Simulation summary

Within DFT (PBE), LaYTa2O8 (space group P2) is found to have a calculated maximum bandgap in the neighbourhood of the Fermi energy of 3.946 eV and a calculated electronic gap between occupied and empty levels of 3.946 eV. Within DFT-LDA, the neutral O vacancy (site 7 of 8) in ordered Hf0.75Zr0.25O2 (space group P1) (24-atom supercell, elemental reference states) (remark: doubtful: it includes the strain energy of another functional's geometry) is found to have a defect formation enthalpy ΔH_f of 7.11 eV. The (010) facet of ordered Sn0.5Ge0.5O2 (space group Cmmm) (film 9.8 angstroms in thickness) was studied in DFT (PBEsol), where its electron affinity χ equals 6.26 eV. TiMoRe2 (space group Fm-3m) was studied in DFT (PBE), where its calculated energy gap equals 0.00 eV. Within HSE06@PBE, the (11-20) surface of Cd2ZnSTe2 (space group P3m1) (4.3 Å film) is found to have a calculated energy gap of 2.92 eV. Mg3ZnCd2Te6 (space group P31m) was studied in RPBE+D3, where its electron band mass equals 0.13 mₑ. Within vdW-DF-cx, Cl at the S position in ordered GaSe0.5S0.5 (space group P-6m2) (1 out of 8) (remark: doubtful: the moment doesn't fit the electron count, so bands are partly filled on this k-mesh) is found to have a net spin magnetisation per cell of 0.560 μB and a highest spin moment of any atom of 0.099 μB. Within rev-vdW-DF2, a 2D slab of α-PbO (space group P4/nmm) (2 monolayers) is found to have an average nearest-neighbor distance of 2.338 angstrom, a geometric thickness (center to center of the outermost atoms) of 7.548 angstrom and an average interlayer spacing of 5.141 angstrom. P substituting for Sb (site 3 of 6) in InAlSb2 (space group P3m1) (1 in 18) was studied in PET-MAD-S 1.6+D3(BJ) (machine-learned potential), where its ΔE_sub equals -0.25 eV. Cl at the Te position in ZnTe (space group I-4m2) (doped with 25% chlorine and biaxially strained by +1.2% in the (001) plane) was studied in DFT (PBE) (remark: doubtful), where its net spin magnetisation per cell equals 0.278 μB and its highest spin moment of any atom equals 0.023 μB. The (11-20) facet of SrZrO2 (space group R3m) (film 5.4 angstroms in thickness) was studied in r2SCAN meta-GGA, where its calculated smallest direct gap equals 0.185 eV. Within optB88-vdW, a 2D slab of C (space group R-3m) (2 monolayers) (remark: doubtful) is found to have a vacuum work function of 4.38 eV. In experiments on C (graphene), the work function is 4.52 eV (monolayer, undoped transferred graphene film).